Simulation summary

With hybrid DFT (HSE06), we obtain for As on Si's site next to Ga on Si's site in α-quartz SiO2 [P3221] (charge +1, spin 1/2, about C1 symmetry, nucleus: As with 4 O at 1.65 to 1.68 Å, part of the defect, 4.39 Å from the atom with the most spin) (remark: HSE06, which gave the structure, may spread the hole too far) a quadrupole coupling eQVzz/h of ⁷⁵As of -40.4 MHz, a field-gradient asymmetry η of 0.51 and a net spin on the atom (in its Voronoi cell) of 0.000 electrons. Calculations on a Ga–vacancy defect pair (Ga_As–V_As) in gallium monoarsenide (charge +2, spin 1/2, about Cs symmetry, nucleus: As with 4 Ga at 2.43 to 2.46 Å, 4.02 Å from the atom with the most spin, mean of 2 alike) with DD-PBE0 on HSE06 geometries (remark: probably depends on the cell's size; rough, as it's sensitive to the k-mesh) yield a quadrupole coupling eQVzz/h of ⁷⁵As of -12.6 MHz. With r²SCAN on HSE06 geometries, we obtain for an As–H defect pair (As_N–Hᵢ) in gallium mononitride (charge 0, spin 1/2, about Cs symmetry, nucleus: As with 4 Ga at 2.27 to 2.30 Å, part of the defect, 3.21 Å from the atom with the most spin) (remark: this charge is never the stable one; the sign means little, as η is near 1) a quadrupole coupling eQVzz/h of ⁷⁵As of 13.3 MHz. Calculations on an As–Si defect pair (As_Ge–Si_Ge) in rutile germanium(IV) oxide (charge 0, spin 1/2, about C2v symmetry, nucleus: As with 6 O at 1.94 to 1.95 Å, part of the defect and with the most spin) with DD-PBE0 on HSE06 geometries (remark: this charge is never the stable one) yield a quadrupole coupling eQVzz/h of ⁷⁵As of -25.6 MHz and a net spin on the atom (in its Voronoi cell) of 0.284 electrons. With PBEsol on HSE06 geometries, we obtain for an As–Mg defect pair (As_Si–Mg_Si) in 4H-carborundum [P6₃mc, hexagonal] (4H polytype, charge +1, spin 1, on the hexagonal site of Si and the quasi-cubic site of Si, about Cs symmetry, nucleus: As with 4 C at 1.87 to 1.94 Å, part of the defect, 5.0 Å from the atom with the most spin) a quadrupole coupling eQVzz/h of ⁷⁵As of -32.2 MHz and a net spin on the atom (in its Voronoi cell) of 0.002 electrons.